Formula & System & Method & Remark & Result \\
\hline
wurtzite GaN with Zn on 8.33% of the cation sites and Sn on 8.33% of the cation sites & stress-free, one quasi-random Ga40Zn4Sn4N48 cell & r²SCAN+rVV10 & - & volume per cation site 23.30 Å³; c/a ratio 1.626; mean internal parameter u 0.3776 \\
polar orthorhombic (Pca21) Hf0.5Zr0.5O2 with Gd on 6.25% of the cation sites and compensating vacancies on 1.56% of the O sites & (001) film at -3% biaxial strain, one quasi-random Hf15Zr15Gd2O63 cell, lowest unconstrained path found for polarization reversal in 32 formula units & r²SCAN+rVV10 & 4f levels left out & volume per cation site (at the transition state) 32.71 Å³; calculated band gap (at the transition state) 3.91 eV \\